DFT results

Within DFT (r2SCAN), Zn at the Al position (ZnAl) (8-fold site) in Al4ScY3 in P4/mmm (sublattice concentration 1/16) is found to have an a-axis length of 3.539 Å, a c-axis length of 14.22 Å, a doped-site bond distance d_avg, averaged over the 8 nearest neighbours of 3.084 Å and a volume change per atom of -0.309 %.

Within DFT (r2SCAN), a neutral Nb antisite on the Ti site (NbTi) in ZnNb4Ti4 in I4/mmm (27-atom supercell) is found to have a density of states within about 0.4 eV of the Fermi energy of 1.175 states/eV per atom.

Within hybrid DFT (HSE06), a (101) slab of IrTa (approximately 11 Å thick, {210} in cubic notation, with rhodium replacing the outermost iridium) is found to have a theoretical E_gap of 0.00 eV.

PtIrSc2(1 1 0) in P4/mmm (thickness t = 6.8 Å) was studied in DFT (r2SCAN) (remark: doubtful), where its density of states within about 0.2 eV of the Fermi energy equals 0.601 states/eV per atom.

Within DFT-PBEsol, ordered MoP1.5As0.5(0 1 0) in Cm (thickness t = 4.7 Å) is found to have an E_surf of 2.33 J/m^2.

Within MACE-MPA-0 (machine-learned potential), CuCr2V6Ti6 in Fmmm is found to have an incompressibility of 124 GPa.

L12 Rh3Ta was studied in BEEF-vdW, where its density of states within about 0.4 eV of the Fermi energy equals 0.626 states/eV per atom.

Within WC, ordered CoAl0.75Ga1.25 in P-43m (remark: doubtful: it includes the strain energy of another functional's geometry) is found to have an enthalpy of formation of -0.23 eV/atom.

PbInBa2P in P21/m was studied in DFT-PBEsol, where its θD from elastic constants equals 147.2 K.

The (001) surface of Sr4RhPt in C2/c (5.6 Å film) was studied in DFT-PBEsol, where its vacuum work function equals 2.40 eV.

Within mTASK, PtNa2S2(0 1 0) in Immm (thickness t = 6.6 Å) is found to have a theoretical E_gap of 2.29 eV.

Within DD-RSH-CAM, As substituting for O (site 3 of 3) in ZrSi2O6 in C2/c (1 in 24) is found to have a theoretical largest gap near EF of 4.117 eV, a theoretical electronic gap between occupied and empty levels of 4.117 eV, a total spin moment ms of the cell of 1 μ_B and a maximum local spin moment of 0.399 μ_B.

Ga at the Al position (GaAl) (site 2 of 2) in Al3La9N2 in P-3m1 (sublattice concentration 1/6) was studied in HSE12s, where its density of states within about 0.4 eV of the Fermi energy equals 0.653 states/eV per atom.

InAuCo(11-20) in P3m1 (thickness t = 6.7 Å) was studied in DFT (r2SCAN), where its vacuum work function equals 4.46 eV.

GaFe8Sc3 in Cm was studied in r²SCAN+rVV10, where its density of states within about 0.4 eV of the Fermi energy equals 0.711 states/eV per atom, its spin polarization near the Fermi level equals -36.69 % and its maximum local spin moment equals 2.540 μ_B.

BaBiO3 in P-1 was studied in DFT (LDA) (remark: doubtful: the gap is so narrow that the bands may be crossed or inverted), where its theoretical E_gap equals 0.10 eV.